Q: What does HSE give for an Al vacancy near the Si3N4/Al0.25Ga0.75N interface, polar faces of Al0.25Ga0.75N (3.2 Å from interface 1 toward the Al0.25Ga0.75N bulk, metal-polar (0001) Al0.25Ga0.75N/Si3N4 boundary, bonds to 4 N) (remark: one site in one model; a broken-symmetry spin state; this method missed its lab check)?
A: The vertical transition level relative to the valence band maximum of Al0.25Ga0.75N, q = +1 → 0 is 1.37 eV, the lattice relaxation energy following the vertical +1 → 0 transition is 0.47 eV, the vertical transition level relative to the valence band maximum of Al0.25Ga0.75N, q = 0 → +1 is 0.38 eV, the lattice relaxation energy following the vertical 0 → +1 transition is 0.52 eV and the configuration-coordinate difference ΔQ between the +1 and 0 charge states is 2.0 amu^½ Å.